Computed values

perovskite SrZrO3, (001) film at +2% biaxial strain, space group Pnma by r²SCAN+rVV10 (remark: not checked against measurements) => O contribution to the valence band maximum 0.95, proportion of the conduction band edge derived from zirconium states 0.84, proportion of the conduction band edge derived from strontium states 0.10, proportion of the conduction band edge derived from oxygen states 0.06
ZnInGaO4 [R3m], Sb on Ga's site, ordered model, neutral, averaged over directions by r²SCAN + T-matrix and Boltzmann transport (remark: this method missed its lab check; the real, disordered material conducts heat much less well; rough, as an atom is too loosely held to be harmonic) => lattice thermal conductivity κL (300 K, 1e17 defects/cm³) 24.7 W/m·K, lattice component of the thermal conductivity at 300 K with 1 × 10¹⁸ defects per cm³ 23.9 W/m·K, lattice heat conductivity for 1 × 10¹⁹ defects per cubic centimeter at 300 K 21.2 W/m·K, lattice thermal conductivity at 300 K for a defect concentration of 1 × 10²⁰ cm⁻³ 14.3 W/m·K, 300 K lattice thermal conductivity at a defect density of 1E21 cm-3 6.12 W/m·K